Computed values

the combined attack of HF and H$_3$O⁺ on a MoO$_2$(OH)-OMoO$_2$OH cluster representing MoO$_3$ with Mo–O bond rupture in aqueous medium (3 further explicit waters, etchant at 1 mol/L, its parts already together, a path on which the metal first binds the new group) was studied in ωB97M-V/SMD//B3LYP-D4 (remark: this method missed its lab check; in ωB97M-V/SMD it lies below a neighboring minimum, so is no barrier from that side; includes the metal's uptake of water; the metal may hold too few waters; forms with a further bridge, which can be much lower, were left out), where its free energy of TS1 (Mo–F formation with H transfer) relative to the isolated reactants at 25 °C equals 27.6 kJ mol⁻¹ and its ΔG(TS3, Mo–O cleavage) vs. separated reactants at 25 °C equals 25.6 kJ mol⁻¹.
the aqueous oxidation of the Si-H bond of Si(OSiH3)2(SiH3)-H (a cluster model of silicon's native oxide) by H2O2 (3 further explicit waters, etchant at 1 mol/L, multistep oxidation) was studied in LC-ωPBE-D3(BJ)/SMD//B3LYP-D4 (remark: this method missed its lab check; in ωB97M-V/SMD it lies below a neighboring minimum, so is no barrier from that side), where its free energy of TS1 (Si–O formation with H transfer) relative to the isolated reactants at 25 °C equals 64.0 kJ mol⁻¹.
the oxidation of the Si–Si bond in the silicon cluster model Si(SiH$_3$)$_2$F–SiH$_3$ by aqueous peracetic acid (3 further explicit waters, etchant at 1 mol/L, multistep oxidation) was studied in ωB97M-V/C-PCM//B3LYP-D4 (remark: this method missed its lab check; in ωB97M-V/SMD it lies below a neighboring minimum, so is no barrier from that side), where its Gibbs free energy of the first transition state (Si-O bond formation and 2 H transfers) relative to the separated reactants at 25 °C equals 58.3 kJ mol⁻¹.
Within ωB97M-V/C-PCM//B3LYP-D4, the aqueous cleavage of the Si-O bond of SiF3-OSO2OH (a cluster model of SiO2 in sulfuric acid) by HF2⁻ (3 further explicit waters, etchant at 1 mol/L, associative path) (remark: this method missed its lab check; no saddle was found, so a constrained structure stands in for it) is found to have a Gibbs free energy of the first transition state (Si-F bond formation) relative to the separated reactants at 25 °C of -48.2 kJ mol⁻¹.